Calculated properties

| Formula | Symmetry | Case | Theory | Remark | E_surf [J/m^2] | experimental value |
|---|---|---|---|---|---|---|
| orthorhombic LiHgAsO4(201) surface | Pnma | - | r2SCAN | - | 0.43 | - |
| orthorhombic barium copper oxide BaCuO2(010) surface | Cmcm | - | r2SCAN | - | 0.64 | - |
| orthorhombic AgPTe(010) surface | Pnma | - | r2SCAN | perhaps lowered by a distortion | 0.15 | - |
| cubic terbium titanium oxide Tb2Ti2O7(110) surface | Fd-3m | - | r2SCAN | - | 1.31 | - |
| Zr2N | P42/mnm | (211) surface | r2SCAN | - | 2.19 | - |
| hexagonal La3MgBi5 intermetallic | P63/mcm | (10-10) surface | r2SCAN+rVV10 | - | 0.64 | - |
| cubic tantalum nickel carbide Ta4Ni2C(100) surface | Fd-3m | nonmagnetic calculation | r2SCAN | - | 3.32 | - |
| rhombohedral Bi2AsS(10-11) surface | R-3m | - | r2SCAN+rVV10 | - | 0.28 | - |
| orthorhombic uranium molybdenum silicide UMoSi(101) surface | Pnma | - | r2SCAN | - | 1.95 | - |
| tetragonal lithium gadolinium palladium antimonide LiGd4Pd2Sb(112) surface | I4/mcm | - | r2SCAN | - | 0.95 | - |
| triclinic LiSiF5(100) surface | P-1 | - | r2SCAN+rVV10 | - | 0.43 | - |
| rhombohedral Sr2PdAl intermetallic | R3m | (0001) surface | r2SCAN+rVV10 | - | 0.36 | - |
| tetragonal titanium silicide Ti2Si(332) surface | I4/mcm | - | LDA | - | 2.59 | - |
| La7Cu16ZnO32 | P1 | (011) surface | r2SCAN | - | 1.35 | - |
| cubic La3Au3Bi4 intermetallic | I-43d | (310) surface | r2SCAN | - | 0.85 | - |
| rhombohedral dysprosium selenide Dy4Se3(0001) surface | R-3m | - | r2SCAN+rVV10 | - | 1.23 | - |
| trigonal radium niobium oxide Ra5Nb4O15(10-10) surface | P-3m1 | - | r2SCAN | - | 0.79 | - |
| tetragonal titanium zinc germanide TiZn2Ge(110) surface | P4/mmm | - | PBEsol | - | 1.40 | - |
| orthorhombic silver cadmium aluminum oxide AgCd2AlO4(120) surface | Pmn21 | - | r2SCAN | - | 0.82 | - |
| Cr3Si-type Zr3Hg(211) surface | - | - | r2SCAN | - | 1.80 | - |
| triclinic iron gallium silicide Fe3Ga4Si(010) surface | P-1 | - | r2SCAN | - | 1.09 | - |
| Rh2O3(II)-type Fe2O3 | Pbcn | (100) surface | r2SCAN+U | - | 1.16 | Fe2O3 (R-3c): mean surface energy = 1.357 J/m² |
| tetragonal ordered Mg0.25Zn0.75Se(001) surface | I-42m | - | r2SCAN+rVV10 | - | 0.69 | - |
| Fe3Ga2 | R-3m | (02-21) surface | r2SCAN | perhaps lowered by a distortion | 1.58 | - |
| Y12Bi3PaO28 | C2/m | (100) surface | r2SCAN | - | 1.07 | - |
| orthorhombic TaV intermetallic | Cmmm | (110) surface | r2SCAN | - | 2.63 | - |
| monoclinic cesium lead telluride Cs2PbTe3(201) surface | C2/m | - | r2SCAN+rVV10 | perhaps lowered by a distortion | 0.22 | - |
| hexagonal Bi3OSe3(11-22) surface | P63/m | - | r2SCAN+rVV10 | - | 0.36 | - |
| Co7Al3 | C2/m | (310) surface | r2SCAN | - | 2.46 | - |
| cubic Mn15Ni16Pd intermetallic | Fm-3m | (110) surface | r2SCAN | - | 2.07 | - |
| monoclinic copper aluminum selenide Cu2AlSe3(110) surface | Cc | - | r2SCAN | - | 0.47 | - |
| cubic ScHfOs2 intermetallic | Fm-3m | (111) surface | r2SCAN | - | 2.83 | - |